DFT results

MoOCl4 adsorbed on NH-precovered Mo(110) with 10.7 NH per nm², slab area 1.12 × 10⁻¹⁴ cm² per cell / optB88-vdW//rev-vdW-DF2 (remark: the same calculation in rev-vdW-DF2 missed its lab check on clean surfaces; the layer rearranges into a higher form than its reference, and a lower one may exist; an adsorbed state may be short-lived; it may split as it lands) / ΔΔE_ads vs. clean surface (positive = weaker binding) 2.54 eV